Calculated properties

At the r²SCAN level, La$_8$Al$_2$Si [C2/m] shows a number of electrons in occupied 3p states per Si atom of 2.8 and a mean energy of the filled silicon 3p states measured from the Fermi level of -2.09 eV.

According to r²SCAN, LaCoRhAs2 [P4/nmm] has a number of electrons in occupied 5d states per La atom of 2.2, a mean energy of the filled lanthanum 5d states measured from the Fermi level of -2.77 eV, a number of electrons in occupied 4f states per La atom of 0.2, a mean energy of the filled lanthanum 4f states measured from the Fermi level of -1.69 eV, a number of electrons in occupied 3d states per Co atom of 7.9 and a mean energy of the filled cobalt 3d states measured from the Fermi level of -1.67 eV.

At the r²SCAN level, Cu2NiGaS4 [I-42m] shows a number of electrons in occupied 3d states per Cu atom of 9.6, a mean energy of the filled copper 3d states measured from the Fermi level of -2.31 eV, a number of electrons in occupied 3d states per Ni atom of 8.5, a mean energy of the filled nickel 3d states measured from the Fermi level of -2.67 eV, a number of electrons in occupied 4s states per Ga atom of 1.0 and a mean energy of the filled gallium 4s states measured from the Fermi level of -8.41 eV.

At the r²SCAN level, Mg$_5$P$_8$ [C2/m] shows a number of electrons in occupied 3p states per P atom of 4.1 and an occupied P 3p band center relative to the valence band maximum of -3.27 eV.

At the r²SCAN level, Y$_5$Si$_3$ [I4/mcm] shows a number of electrons in occupied 4d states per Y atom of 2.1, a mean energy of the filled yttrium 4d states measured from the Fermi level of -1.86 eV, a number of electrons in occupied 3p states per Si atom of 3.1 and a mean energy of the filled silicon 3p states measured from the Fermi level of -2.42 eV.

According to r²SCAN, Mg2Au4Zn [C2/m] has a number of electrons in occupied 5d states per Au atom of 9.8, a mean energy of the filled gold 5d states measured from the Fermi level of -4.93 eV, a number of electrons in occupied 3d states per Zn atom of 10 and a mean energy of the filled zinc 3d states measured from the Fermi level of -7.85 eV.

At the r²SCAN level, ScCoSn [P4/nmm] shows a number of electrons in occupied 5p states per Sn atom of 3.3 and a mean energy of the filled tin 5p states measured from the Fermi level of -2.77 eV.

According to r²SCAN, ScPdGa$_2$ [Cmcm] has a number of electrons in occupied 3d states per Sc atom of 1.8, a mean energy of the filled scandium 3d states measured from the Fermi level of -1.94 eV, a number of electrons in occupied 4d states per Pd atom of 9.2, a mean energy of the filled palladium 4d states measured from the Fermi level of -3.78 eV, a number of electrons in occupied 4s states per Ga atom of 1.1 and a mean energy of the filled gallium 4s states measured from the Fermi level of -6.88 eV.

At the r²SCAN level, SrCaPtAg [Amm2] shows a number of electrons in occupied 5d states per Pt atom of 9.5, a mean energy of the filled platinum 5d states measured from the Fermi level of -2.58 eV, a number of electrons in occupied 4d states per Ag atom of 9.9 and a mean energy of the filled silver 4d states measured from the Fermi level of -5.29 eV.

At the r²SCAN level, ZnGeTeO$_6$ [P$\bar{3}$1c] shows a number of electrons in occupied 3d states per Zn atom of 10, an occupied Zn 3d band center relative to the valence band maximum of -3.83 eV, a number of electrons in occupied 4s states per Ge atom of 0.6, an occupied Ge 4s band center relative to the valence band maximum of -7.56 eV, a number of electrons in occupied 4p states per Ge atom of 0.9 and an occupied Ge 4p band center relative to the valence band maximum of -4.49 eV.

At the r²SCAN level, BiMgTaO$_5$ [Pbca] shows a number of electrons in occupied 2p states per O atom of 5.0 and an occupied O 2p band center relative to the valence band maximum of -2.44 eV.

According to r2SCAN+rVV10, C$_{14}$H$_{16}$F$_3$NO$_2$ [P$\bar{1}$] has a number of electrons in occupied 2p states per N atom of 3.7, an occupied N 2p band center relative to the valence band maximum of -6.85 eV, a number of electrons in occupied 2p states per F atom of 5.1 and an occupied F 2p band center relative to the valence band maximum of -5.74 eV.

At the r²SCAN level, Pd$_6$Cu$_5$Au [Cmmm] shows a number of electrons in occupied 4d states per Pd atom of 9.5, a mean energy of the filled palladium 4d states measured from the Fermi level of -2.29 eV, a number of electrons in occupied 3d states per Cu atom of 9.8, a mean energy of the filled copper 3d states measured from the Fermi level of -1.90 eV, a number of electrons in occupied 5d states per Au atom of 9.7 and a mean energy of the filled gold 5d states measured from the Fermi level of -4.12 eV.

At the r2SCAN+rVV10 level, C$_3$H$_5$N$_9$O$_4$ [P2$_1$/m] shows a number of electrons in occupied 2p states per C atom of 1.8, an occupied C 2p band center relative to the valence band maximum of -6.68 eV, a number of electrons in occupied 1s states per H atom of 0.4, an occupied H 1s band center relative to the valence band maximum of -7.89 eV, a number of electrons in occupied 2p states per O atom of 4.6 and an occupied O 2p band center relative to the valence band maximum of -3.61 eV.

According to r²SCAN, Cs$_2$Mo$_3$O$_9$(SeO$_3$) [P6$_3$] has a number of electrons in occupied 2p states per O atom of 4.8 and an occupied O 2p band center relative to the valence band maximum of -2.33 eV.

According to r²SCAN, Sr$_3$MgPt$_3$ [Cmcm] has a number of electrons in occupied 5d states per Pt atom of 9.4 and a mean energy of the filled platinum 5d states measured from the Fermi level of -2.97 eV.

According to r²SCAN, Ho$_4$O$_4$(BO$_3$)Cl [P2$_1$/c] has a number of electrons in occupied 5d states per Ho atom of 1.2, an occupied Ho 5d band center relative to the valence band maximum of -2.32 eV, a number of electrons in occupied 2p states per B atom of 1.0, an occupied B 2p band center relative to the valence band maximum of -4.65 eV, a number of electrons in occupied 2p states per O atom of 4.9 and an occupied O 2p band center relative to the valence band maximum of -1.95 eV.

According to r²SCAN, CeMgTcN$_3$ [P2$_1$/m] has a number of electrons in occupied 5d states per Ce atom of 1.7, an occupied Ce 5d band center relative to the valence band maximum of -3.86 eV, a number of electrons in occupied 4f states per Ce atom of 1.0, an occupied Ce 4f band center relative to the valence band maximum of -1.67 eV, a number of electrons in occupied 4d states per Tc atom of 5.4 and an occupied Tc 4d band center relative to the valence band maximum of -3.60 eV.

According to r²SCAN, ordered V$_5$Ge$_{1.5}$Si$_{1.5}$ [Fmm2] has a number of electrons in occupied 3d states per V atom of 4.0, a mean energy of the filled vanadium 3d states measured from the Fermi level of -1.81 eV, a number of electrons in occupied 4s states per Ge atom of 1.3, a mean energy of the filled germanium 4s states measured from the Fermi level of -9.80 eV, a number of electrons in occupied 4p states per Ge atom of 3.1 and a mean energy of the filled germanium 4p states measured from the Fermi level of -4.06 eV.

At the r2SCAN+rVV10 level, aluminium telluride (Al$_2$Te$_3$) [Cc] shows a number of electrons in occupied 3p states per Al atom of 1.8, a number of electrons in occupied 5s states per Te atom of 1.7, an occupied Te 5s band center relative to the valence band maximum of -11.22 eV, a number of electrons in occupied 5p states per Te atom of 4.4 and an occupied Te 5p band center relative to the valence band maximum of -2.69 eV.

At the r2SCAN+rVV10 level, Ag2CdGeTe3Se [Cm] shows a number of electrons in occupied 4d states per Ag atom of 9.9, an occupied Ag 4d band center relative to the valence band maximum of -3.97 eV, a number of electrons in occupied 4d states per Cd atom of 10, an occupied Cd 4d band center relative to the valence band maximum of -8.88 eV, a number of electrons in occupied 4s states per Ge atom of 1.4 and an occupied Ge 4s band center relative to the valence band maximum of -9.68 eV.

At the r²SCAN level, La$_2$MnAl$_3$ [P6$_3$/mmc] shows a number of electrons in occupied 3p states per Al atom of 2.2 and a mean energy of the filled aluminum 3p states measured from the Fermi level of -2.51 eV.

At the r²SCAN level, BaAgAu4Sn2 [R-3m] shows a number of electrons in occupied 5p states per Ba atom of 6.0, a mean energy of the filled barium 5p states measured from the Fermi level of -13.66 eV, a number of electrons in occupied 4d states per Ag atom of 9.9, a mean energy of the filled silver 4d states measured from the Fermi level of -4.69 eV, a number of electrons in occupied 5d states per Au atom of 9.7 and a mean energy of the filled gold 5d states measured from the Fermi level of -4.51 eV.

At the r²SCAN level, YPSe [Pnma] shows a number of electrons in occupied 4d states per Y atom of 2.0, a number of electrons in occupied 3p states per P atom of 3.5, an occupied P 3p band center relative to the valence band maximum of -3.45 eV, a number of electrons in occupied 4p states per Se atom of 4.6 and an occupied Se 4p band center relative to the valence band maximum of -2.91 eV.